DFT results

Formula & Space group & Case & Method & Remark & Result \\
\hline
hydroxylated monoclinic HfO2(001), with 7.6 bridging OH per nm² & - & C atom (bonded to 3 H and C) of intact adsorbed EtSH, coverage 0.95 per nm² & HSE06 ΔSCF on r2SCAN+rVV10 geometries & not checked against measurements & C 1s XPS chemical shift from C bound to 3 H and one C in gas-phase CH3CH2SH -0.45 eV \\
clean Cu(111) & - & C atom (bonded to 3 H and C; 3.5 Å above the adsorbate-free surface's top heavy atom; one of 3 alike) of intact adsorbed Si(OEt)4, coverage 0.67 per nm² & RPBE ΔSCF on r2SCAN+rVV10 geometries & not checked against measurements & core-level C 1s binding-energy shift (relative to C bonded to 3 H and C in gaseous Si(OEt)4, after adding the adsorbate-free surface's work function) -0.59 eV \\
(101)-oriented α-cristobalite SiO2 with a single-silanol surface concentration of 4.9 × 10¹⁴ cm⁻² & - & C atom (in C7H9MgO3; bonded to H, 2 C and Mg) of the adsorbed product of the step O-Mg(EtCp)* + O3 → O-Mg(EtCpO3)* (earlier: Mg(EtCp)2 binds at O-H and loses EtCp as EtCpH), coverage 0.61 per nm² & r2SCAN ΔSCF on r2SCAN+rVV10 geometries & not checked against measurements; the product may have lower forms & core-level C 1s binding-energy shift (relative to C bonded to H, 2 C and Mg in gaseous Mg(EtCp)2, C-C 1.42 Å, C-Mg 2.32 Å) -0.94 eV; initial-state part of the C 1s shift (relative to C bonded to H, 2 C and Mg in gaseous Mg(EtCp)2, C-C 1.42 Å, C-Mg 2.32 Å) -0.36 eV; final-state (screening) part of the C 1s shift (relative to C bonded to H, 2 C and Mg in gaseous Mg(EtCp)2, C-C 1.42 Å, C-Mg 2.32 Å) -0.58 eV \\
clean AlN(10-10) slab & - & C atom (in C2H6N; bonded to 3 H and N; C-N 1.46 Å) of the adsorbed product of the step Ti(NMe2)4 → Ti(NMe2)3* + NMe2*, coverage 1.08 per nm² & PBEsol ΔSCF on r2SCAN+rVV10 geometries & not checked against measurements; the product may have lower forms & shift of the C 1s binding energy relative to C bonded to 3 H and N in gaseous Ti(NMe2)4, mean over 8 alike atoms -0.86 eV \\
gaseous methylaluminium (AlMe) & - & C atom (bonded to 3 H and Al), isolated molecule & all-electron r2SCAN ΔSCF on r2SCAN+rVV10 geometries & its lab check passed, but lacked some of these elements & C 1s core-level shift with respect to C bound to 4 H atoms in gaseous CH4 -1.46 eV \\
OH-terminated m-ZrO2(-111) (4.5 bridging OH nm⁻²) & - & C atom (in C12H10Co2O6; bonded to O, C and 2 Co) of reacted dicobalt hexacarbonyl tert-butylacetylene (rearranged), coverage 0.75 per nm² & HSE06 ΔSCF on r2SCAN+rVV10 geometries & not checked against measurements; other products may be lower & core-level C 1s binding-energy shift (relative to C bonded to O and Co in gaseous CCTBA, a mean over 6 such atoms) -2.34 eV \\
bare Si0.5Ge0.5(100) in the p(2×2) buckled-dimer reconstruction & - & C atom (bonded to 3 H and Si; one of 6 alike) of intact adsorbed SiMe3(NHSiMe3), coverage 0.82 per nm² & r2SCAN ΔSCF on r2SCAN+rVV10 geometries & not checked against measurements; one random arrangement of the alloy & core-level C 1s binding-energy shift (relative to C bonded to 3 H and Si in gaseous SiMe3(NHSiMe3)) 0.15 eV; initial-state part of the C 1s shift (relative to C bonded to 3 H and Si in gaseous SiMe3(NHSiMe3)) 1.61 eV; final-state (screening) part of the C 1s shift (relative to C bonded to 3 H and Si in gaseous SiMe3(NHSiMe3)) -1.46 eV \\
Si(110), with one H on each top Si atom & - & C atom (in C5H3F6O2; bonded to 2 C and O) of reacted hexafluoroacetylacetone (enol) (turned into C5H3F6O2 (with H from the slab, on Si)), coverage 0.80 per nm² & HSE06 ΔSCF on r2SCAN+rVV10 geometries & not checked against measurements; other products may be lower; less sure, as electrons probably drifted into a level that the hole pulls down & C 1s binding energy shift relative to C bonded to O and 2 C in gas-phase Hhfac (heavy-atom neighbors at 1.31, 1.36 and 1.52 Å) -2.57 eV \\
clean TiN(100) slab & - & C atom (in C10H24N3W; bonded to 3 H and C; one of 6 alike) of the adsorbed product of the step W(NtBu)2(NMe2)2 → W(NtBu)2(NMe2)* + NMe2*, coverage 0.86 per nm² & PBEsol ΔSCF on r2SCAN+rVV10 geometries & not checked against measurements; the product may have lower forms; the hole is probably overscreened in this small cell & core-level C 1s binding-energy shift (relative to C bonded to 3 H and C in gaseous W(NtBu)2(NMe2)2, after adding the adsorbate-free surface's work function) -1.57 eV \\
4H-SiC & P63mc & Au on Si's site, 4H polytype, charge -3, on the Si site with 4 C at 1.89 to 1.90 Å, atom: C with 3 Si at 1.80 Å and 1 Au at 2.18 Å, 2.2 Å from the defect & HSE06 ΔSCF on r2SCAN geometries & such values missed their lab check & C 1s core-level shift relative to the same site in the perfect crystal -2.25 eV; C 1s core-level shift with respect to the site-averaged pristine bulk value -2.28 eV \\
a-InGaZnO4 functionalized with OH at 6.9 groups/nm² & - & C atom (bonded to 3 H and C; one of 2 alike) of intact adsorbed iPrOH, coverage 0.86 per nm² & HSE06 ΔSCF on r2SCAN+rVV10 geometries & not checked against measurements; one small patch, and a learned potential made the glass; the surface is metastable, as it has a lower form & C 1s chemical shift with respect to C bonded to 3 H and C in isopropyl alcohol vapor, averaged over 2 atoms -0.43 eV \\
C & Fd-3m, #227 & Be_C, charge -2, atom: C with 3 C at 1.51 Å and 1 Be at 1.64 Å, 1.6 Å from the defect & PBEsol ΔSCF on r2SCAN geometries & such values missed their lab check; one k-point can split like atoms by about 0.3 eV & C 1s core-level shift relative to the perfect crystal -4.12 eV \\
OH-terminated anatase TiO2(001) (4.7 terminal OH nm⁻²) & - & C atom (bonded to 3 H and N; one of 2 alike) of intact adsorbed HNMe2, coverage 0.78 per nm² & HSE06 ΔSCF on r2SCAN+rVV10 geometries & not checked against measurements; the real surface's full reconstruction is left out; at best metastable, as a reacted form is lower & core-level shift of C 1s, referenced to C bonded to 3 H and N in isolated gas-phase HNMe2 -0.13 eV \\
bare W(110) & - & C atom (in CH3; bonded to 3 H, and to 3 W of the surface; one of 2 alike) of the adsorbed product of the step AlMe2* → AlMe* + Me* (earlier: AlMe3 monomer dissociates at its bond to Me), coverage 0.88 per nm² & PBEsol ΔSCF on r2SCAN+rVV10 geometries & not checked against measurements; the product may have lower forms & ΔBE(C 1s) vs. C bonded to 3 H and Al in AlMe3(g) (adsorbate-free surface work function added) -0.07 eV \\
clean GaAs(110) slab & - & C atom (bonded to H, O and 2 C) of intact adsorbed AlMe2(OiPr), coverage 0.74 per nm² & PBEsol ΔSCF on r2SCAN+rVV10 geometries & not checked against measurements & C 1s XPS chemical shift vs. C bonded to H, O and 2 C in gaseous dimethylaluminium isopropoxide -0.70 eV \\
heterostructure of SiO2 on 4H-SiC with (1-100) substrate orientation & - & C atom (bonded to 1 C at 1.56 Å and 3 Si at 1.90 to 1.95 Å; bonded to the added C; 1.1 Å into the 4H-SiC from the interface) at interstitial C (charge -1; spin moment 1 μB; 0.9 Å into the 4H-SiC from the interface) in a stack & r2SCAN ΔSCF on HSE06 geometries & atoms' shifts narrowly missed their lab check; one small model of the interface; the mean of any spin-split line; includes a wider rearrangement of the stack; atoms move off their sites & C 1s CLS vs. the mean BE inside defect-free 4H-SiC 0.30 eV \\
clean Co(0001) & - & C atom (bonded to 2 N, and to Co of the surface) of intact adsorbed 1,3-dimethylimidazol-2-ylidene, coverage 1.19 per nm² & r2SCAN ΔSCF on r2SCAN+rVV10 geometries & not checked against measurements & core-level C 1s binding-energy shift (relative to C bonded to 2 N in gaseous IMe, after adding the adsorbate-free surface's work function) 0.53 eV; initial-state part of the C 1s shift (relative to C bonded to 2 N in gaseous IMe, after adding the adsorbate-free surface's work function) 3.25 eV; final-state (screening) part of the C 1s shift (relative to C bonded to 2 N in gaseous IMe, after adding the adsorbate-free surface's work function) -2.72 eV \\
clean Mo(110) & - & C atom (bonded to H, 2 C and Pt, and to Mo of the surface) of intact adsorbed Pt(MeCp)Me3, coverage 0.89 per nm² & r2SCAN ΔSCF on r2SCAN+rVV10 geometries & not checked against measurements; partly dissociated, with a bond stretched by over 18% & core-level C 1s binding-energy shift (relative to C bonded to H, 2 C and Pt in gaseous Pt(MeCp)Me3, 1.41, 1.43 and 2.33 Å from its heavy neighbours, after adding the adsorbate-free surface's work function) -1.25 eV; initial-state part of the C 1s shift (relative to C bonded to H, 2 C and Pt in gaseous Pt(MeCp)Me3, 1.41, 1.43 and 2.33 Å from its heavy neighbours, after adding the adsorbate-free surface's work function) 1.21 eV; final-state (screening) part of the C 1s shift (relative to C bonded to H, 2 C and Pt in gaseous Pt(MeCp)Me3, 1.41, 1.43 and 2.33 Å from its heavy neighbours, after adding the adsorbate-free surface's work function) -2.46 eV \\
clean Ir(111) & - & C atom (in C2H5Ga; bonded to 2 H, C and Ga) of reacted GaEt3 (split into C2H5Ga (on Ir) and 2 × C2H5 (on Ir)), coverage 0.98 per nm² & PBEsol ΔSCF on r2SCAN+rVV10 geometries & not checked against measurements; other products may be lower & core-level C 1s binding-energy shift (relative to C bonded to 2 H, C and Ga in gaseous GaEt3, after adding the adsorbate-free surface's work function) -0.18 eV \\
Ge(100)-p(2×2) (clean, buckled dimers) & - & C atom (bonded to H, C and S, and to Ge of the surface; one of 2 alike) of intact adsorbed thiophene, coverage 0.78 per nm² & HSE06 ΔSCF on r2SCAN+rVV10 geometries & not checked against measurements & core-level C 1s binding-energy shift (relative to C bonded to H, C and S in gaseous thiophene) -1.29 eV \\
β-Si3N4(0001) surface with 6.0 NH2 and 6.0 NH groups per nm² & - & C atom (in C9H24N3Zr; bonded to 2 H, N and C; one of 3 alike) of the adsorbed product of the step N-H* + Zr(NEtMe)4 → N-Zr(NEtMe)3* + HNEtMe, coverage 0.67 per nm² & r2SCAN ΔSCF on r2SCAN+rVV10 geometries & not checked against measurements; the product may have lower forms & core-level C 1s binding-energy shift relative to C bonded to 2 H, N and C in gaseous Zr(NEtMe)4 -1.35 eV; initial-state part of the C 1s shift (relative to C bonded to 2 H, N and C in gaseous Zr(NEtMe)4) -0.56 eV; final-state (screening) part of the C 1s shift (relative to C bonded to 2 H, N and C in gaseous Zr(NEtMe)4) -0.79 eV \\
bare, unpassivated NiSi(010) (space group No. 62, Pnma setting, b shortest) & - & C atom (in C6H18N3Sn; bonded to 3 H and N; one of 6 alike) of reacted Sn(NMe2)4 (split into C6H18N3Sn (on Ni and Si) and C2H6N (on Si)), coverage 0.44 per nm² & RPBE ΔSCF on r2SCAN+rVV10 geometries & not checked against measurements; the thin slab distorts; the surface is metastable, as it has a lower form; other products may be lower & Fermi-referenced carbon 1s binding energy plus the adsorbate-free surface's work function, minus the 1s binding energy of carbon bonded to 3 H and N in gaseous Sn(NMe2)4 -0.75 eV \\
clean Ru(0001) & - & C atom (in C7H9Ru; bonded to 3 C and Ru) of the adsorbed product of the step Ru(EtCp)2 → Ru(EtCp)* + EtCp*, coverage 0.99 per nm² & r2SCAN ΔSCF on r2SCAN+rVV10 geometries & not checked against measurements; the product may have lower forms & core-level C 1s binding-energy shift (relative to C bonded to 3 C and Ru in gaseous Ru(EtCp)2, after adding the adsorbate-free surface's work function) -0.34 eV; initial-state part of the C 1s shift (relative to C bonded to 3 C and Ru in gaseous Ru(EtCp)2, after adding the adsorbate-free surface's work function) 1.77 eV; final-state (screening) part of the C 1s shift (relative to C bonded to 3 C and Ru in gaseous Ru(EtCp)2, after adding the adsorbate-free surface's work function) -2.11 eV \\
bare hexagonal La2O3(0001) surface & - & C atom (in C2H6N; bonded to 3 H and N, and to La of the surface; C-N 1.47 Å, C-surface La 3.06 Å) of the adsorbed product of the step Hf(NMe2)4 → Hf(NMe2)3* + NMe2*, coverage 0.83 per nm² & HSE06 ΔSCF on r2SCAN+rVV10 geometries & not checked against measurements; the product may have lower forms; a little less sure, as it converged slowly & core-level C 1s binding-energy shift relative to C bonded to 3 H and N in gaseous Hf(NMe2)4, a mean over 8 such atoms -1.07 eV \\